[RPBE on r2SCAN+rVV10 geometries] (0001)-oriented wurtzite-type Al0.67Sc0.33N between Ru(0001) electrodes at zero bias, 8 cation planes thick, ordered alloy with zigzag chains of the rarer cation, hcp Ru strained to fit the film, abrupt single-domain model, with 1/3 N removed for each outermost cation at its top interface, polarized away from the top interface (remark: not checked against measurements; includes any change in the interface's reconstruction): energy change from the stoichiometric interface (relative to N2 at 0 K, uncorrected) = 1.31 eV per N removed